hybrid DFT (HSE06) run on fluorite-type PtSn₂ (Fm-3m), biaxially strained by +2.4% in the (110) plane (remark: without LO-TO splitting) finished: top zone-centre optical mode = 146 cm^-1